{"formula": "WSi2 (C11b) (211) twin boundary with Ti on W sites", "case": "one solute per 0.85 nm² of GB, occupying the most loosely packed W site", "xc": "r2SCAN", "remark": "not checked against measurements", "bulk-to-segregation-site energy difference for the solute, substitutional in bulk WSi2 as reference (negative = exothermic segregation) [eV]": -0.49}